Calculated properties

| Crystal | Case | Theory | Remark | Infrared intensity per cell for polarization perpendicular to the surface [km/mol] |
|---|---|---|---|---|
| amorphous SiO2 surface model (OH coverage = 4.1 nm⁻²) | band of the Hf-O stretch of OH bonded to Hf (one mode per cell) at the reacting site after the step (O)2Hf(NEtMe)2* + H2O → (O)2Hf(NEtMe)(OH)* + HNEtMe (earlier: Hf(NEtMe)4 binds at O-H and loses NEtMe as HNEtMe, then the grafted group loses NEtMe as HNEtMe to another O-H), 1.5 nm² cell | r2SCAN+rVV10 | not checked against measurements; one small patch, and a learned potential made the glass; the product may have lower forms; less sure, as it couples to atoms that were held | 88 |